ordered CdS0.75Se0.25 (Cm, No. 8) was studied in HSE06, where its formation energy from the elements equals -0.74 eV per atom.